- sodium zinc germanide Na2ZnGe (space group Cmcm): r2SCAN + spin-orbit coupling (remark: The undoped crystal's own electrons and holes change the coefficient by 10 μV/K or more up to 10²⁰ per cm³ at 300 K, up to 10²⁰ at 600 K and up to 10²⁰ at 900 K, and the second set's often at heavier doping and lower temperature too. Those values, of which some even have their sign reversed, hang on the overlap, and on giving electrons and holes the same relaxation time. r2SCAN can close a real gap. HSE06 gives these bands no gap) undoped Seebeck coefficient (c, 300 K) -71 μV/K, undoped Seebeck coefficient (c, 600 K) -102 μV/K, undoped Seebeck coefficient (c, 900 K) -114 μV/K
- BaAg2SiSe2S2 (space group C2), holes: r2SCAN + spin-orbit coupling highest power factor over relaxation time (300 K) 2.8 ×10¹⁰ W/(m K² s), highest power factor over relaxation time (600 K) 7.5 ×10¹⁰ W/(m K² s), highest power factor over relaxation time (900 K) 14 ×10¹⁰ W/(m K² s)